Compound & Symmetry & Theory & Largest squared coupling factor of the thickness-shear mode [%] & Maximum e$_{31}$,f [C/m2] & (e$_{31}$,f²/ε)_max [GPa] \\
\hline
CaMg$_{5}$Ta$_{2}$O$_{2}$N$_{6}$ & Pc & DFT (r2SCAN) & 62.5 & 7.07 & 103.1 \\